Calculated properties

At the LAK on r²SCAN geometries level, scandium-doped R3m InGaZnO₄ with a dopant concentration of 1.4×10²¹ cm⁻³ (11.1% of the gallium sites) (Ga and Zn ordered into separate layers, periodic impurities in the neutral charge state, lattice vectors from r2SCAN before doping, SOC off) (remark: not checked against measurements) shows an avg. energy of the Sc d level in the CB (vs. VBM) of 5.54 eV, an E_min − E_VBM for the Sc d level in the conduction band of 5.19 eV, an upper edge of the Sc d level in the conduction band relative to the VBM of 6.17 eV, an occupied fraction of the conduction-band scandium d level of 0.0 % and a fraction of the conduction-band Sc d level localized on Sc of 60 %.